Calculated properties

A substitutional cobalt atom (Co_{Si}) in c-elemental silicon (charge 0, spin 1/2, about C3v symmetry) was studied in DFT-HSE06 (remark: not fully relaxed; may be spin-contaminated), where its net unpaired spin on all cobalt atoms combined equals 1.81 electrons and its net unpaired spin on all silicon atoms combined equals -0.81 electrons.